Within hybrid DFT (HSE06), substitutional vanadium in diamond (C) (charge -1, spin 1, about Td symmetry, nucleus: C with 4 C at 1.53 to 1.55 Å, 4.38 Å from the atom with the most spin, mean of 12 alike) is found to have a smallest-magnitude principal component of the carbon-13 HFC tensor of 0.40 MHz, a ¹³C hyperfine principal value A$_{2}$ (intermediate in magnitude) of 0.44 MHz, a principal ¹³C hyperfine coupling constant of largest magnitude of 1.08 MHz and a core-polarization correction to the ¹³C Fermi-contact hyperfine coupling of 0.01 MHz.
Ga on Zn's site in MgZn3Se4 in P-43m (an ordered alloy) was studied in DD-RSH-CAM, where its nearest-neighbour Ga–Se distance, charge state +1 equals 2.42 Å, its Ga dopant offset from the lattice site at q = +1 equals 0.00 Å, its nearest-neighbour Ga–Se distance, charge state -1 equals 2.59 Å and its Ga dopant offset from the lattice site at q = -1 equals 1.57 Å.
Within DFT (r2SCAN), the complex formed by a substitutional fluorine impurity at the carbon site and a substitutional magnesium impurity at the silicon site in 4H-SiC in P6$_{3}$mc (4H phase, q = +1, Si and C lattice sites with 4 Si–C distances of 1.88–1.89 Å and 4 C–Si distances of 1.88–1.90 Å, respectively) (remark: such values missed their lab check) is found to have an initial-state Si 2p core-level binding energy shift relative to the pristine crystal for an atom 2.5 Å from the defect center of 1.50 eV, an initial-state C 1s core-level shift (CLS) in binding energy vs. pristine bulk, mean over 2 atoms 2.5 Å from the defect centre of -0.91 eV, an initial-state C 1s core-level binding energy shift relative to the pristine crystal for an atom 2.6 Å from the defect center of -0.76 eV, an initial-state Si 2p core-level shift (CLS) in binding energy vs. pristine bulk, mean over 2 atoms 2.7 Å from the defect centre of 1.46 eV, an initial-state C 1s core-level binding energy shift relative to the pristine crystal for an atom 2.8 Å from the defect center of 0.58 eV and an initial-state C 1s core-level binding energy shift relative to the pristine crystal for an atom 3.3 Å from the defect center of 0.87 eV.
Ir(CH$_{2}$CHCH$_{2}$)(CO)* → Ir(CH$_{2}$CHCH$_{2}$)* + CO* on Ir(100) was studied in rev-vdW-DF2, where its stretched Ir-C bond length in the TS geometry (bond breaking) equals 2.53 Å, its modulus of the imaginary harmonic frequency of the transition structure on a rigid slab equals 99 cm-1, its net Bader charge of the adsorbate at the transition state equals 0.02 e and its zero-point energy correction to the forward activation energy equals 0.05 eV.